Formula; Symmetry; System; Method; Remark; Substitution energy [eV]
trigonal Zr₃S₄Se₂; P3̄m1, No. 164; bromine atom occupying a selenium lattice site (Br(Se)), site fraction 1/14; PET-OMAD-S+D3(BJ) (machine-learned potential); -; -0.94
hexagonal SnAlRu₃Y; P6̄m2, No. 187; cadmium atom occupying an aluminum lattice site (Cd(Al)), site fraction 1/6; HSE06; doubtful: it includes the strain energy of another functional's geometry; 2.43
monoclinic Zn₄Cd₃O₇; Cm, No. 8; magnesium atom occupying a zinc lattice site (Mg(Zn)) (site 1 of 4), site fraction 1/12; r2SCAN; -; -2.44
tetragonal PtTa₄; I4/m, No. 87; nickel atom occupying a platinum lattice site (Ni(Pt)), site fraction 1/5; MACE-MPA-0 (machine-learned potential); -; 1.31
orthorhombic ZnRu₂La₅; Fmmm, No. 69; hafnium atom occupying a lanthanum lattice site (Hf(La)) (3-fold site), site fraction 1/20; HSE06; doubtful: it includes the strain energy of another functional's geometry; 0.59
monoclinic AlGa₃N₃As; Pm, No. 6; mercury atom occupying a gallium lattice site (Hg(Ga)) (site 4 of 6), site fraction 1/12; HSE06; doubtful; 1.46
tetragonal Hf₃Ba₄O₁₀; I4/mmm, No. 139; lead atom occupying a barium lattice site (Pb(Ba)) (9-fold site), site fraction 1/8; HSE06; -; 3.99
monoclinic NiPd₃Si₄; Pm, No. 6; zinc atom occupying a silicon lattice site (Zn(Si)) (site 2 of 4), site fraction 1/16; HSE06; -; -0.17
orthorhombic HfSc₄Y; Amm2, No. 38; zirconium atom occupying an yttrium lattice site (Zr(Y)), site fraction 1/6; MACE-MPA-0 (machine-learned potential); -; -0.14
tetragonal Co₂MgB₂; I4/mmm, No. 139; lithium atom occupying a magnesium lattice site (Li(Mg)), site fraction 1/5; MACE-MPA-0 (machine-learned potential); -; 0.15
tetragonal Zr₂Si; I4/mcm, No. 140; palladium atom occupying a silicon lattice site (Pd(Si)), site fraction 1/8; r2SCAN; -; 1.53
YGe2NbO8; I-4m2; Bi substituting for Ge (site 1 of 2), 1 in 6; r2SCAN; doubtful; 4.61
orthorhombic RuB₂; -; niobium atom occupying a ruthenium lattice site (Nb(Ru)), site fraction 1/8; optB88-vdW; doubtful: it includes the strain energy of another functional's geometry; -0.48
monoclinic Mo₄WS₈Se₂; Cm, No. 8; bromine atom occupying a sulfur lattice site (Br(S)) (site 4 of 8), site fraction 1/24; rVV10; doubtful: it relaxed to a cell whose proportions differ from the given one's by over 8%; 1.43
PdAl2; Fm-3m; Fe substituting for Pd, 1 in 16; OFR2; doubtful: it includes the strain energy of another functional's geometry; 1.92
A15 Mo3Si; Pm-3n; Ca substituting for Mo, 1 in 24; PBEsol; -; 2.70
tetragonal Ni₃La₄O₈; I4/mmm, No. 139; indium atom occupying a nickel lattice site (In(Ni)) (site 2 of 2), site fraction 1/6; PBEsol; doubtful; 0.47
α-AgGaO2; R-3m; Te substituting for Ga, 1 in 13; PBEsol+D3(BJ); doubtful: it includes the strain energy of another functional's geometry; 4.64
Sn8GeSi7; P-4; Ga substituting for Sn (site 2 of 4), 1 in 16; PET-OMAD-S (machine-learned potential); -; -0.07
CdInAsS; R3m; Zn substituting for Cd, 1 in 7; LDA; doubtful: it includes the strain energy of another functional's geometry; -0.11
hcp Mg; P6₃/mmc, No. 194; tin substitutional (Sn(Mg)), site fraction 1/36; PBEsol; doubtful; -0.57
Sc3In3AlN7; R3m; Y substituting for Sc (site 1 of 3), 1 in 9; vdW-DF3-opt2; doubtful: it includes the strain energy of another functional's geometry; 0.81
tetragonal RhSrPF; P4/nmm, No. 129; gallium atom occupying a rhodium lattice site (Ga(Rh)), site fraction 1/8; PBEsol; -; 1.59
Y2ScGa9; P4/mmm; Lu substituting for Y, 1 in 4; PBEsol; -; 0.18
orthorhombic Al₂PAs; C222, No. 21; silicon atom occupying an arsenic lattice site (Si(As)) (site 1 of 2), site fraction 1/12; PBEsol; -; 2.26
AlB2-type VB₂; P6/mmm, No. 191; sulfur atom occupying a boron lattice site (S(B)), site fraction 1/16; WC; doubtful: it includes the strain energy of another functional's geometry; 5.29
triclinic Au₂Ca₅; P1̄, No. 2; strontium atom occupying a calcium lattice site (Sr(Ca)) (3-fold site), site fraction 1/20; WC; doubtful: it includes the strain energy of another functional's geometry; 0.09
wolframite-type MoMgO₄; -; iron atom occupying a molybdenum lattice site (Fe(Mo)), site fraction 1/4; HSE06; doubtful: it includes the strain energy of another functional's geometry; 7.81
tetragonal Al₃Co₃WTi; P4̄m2, No. 115; nickel atom occupying a cobalt lattice site (Ni(Co)) (next to 4 Al, 4 Co and 4 W), site fraction 1/12; HSE06; doubtful: it includes the strain energy of another functional's geometry; -0.05
orthorhombic AlYGeO₅; Pbam, No. 55; tin atom occupying an aluminum lattice site (Sn(Al)), site fraction 1/4; r2SCAN; -; 7.33
orthorhombic Ni₄ZrSc₂Si₄; Immm, No. 71; gallium atom occupying a silicon lattice site (Ga(Si)) (6-fold site), site fraction 1/16; HSE06; -; 0.98
tetragonal Sn₃Mg; I4/mmm, No. 139; gallium atom occupying a tin lattice site (Ga(Sn)) (site 2 of 2), site fraction 1/24; r2SCAN; -; -0.12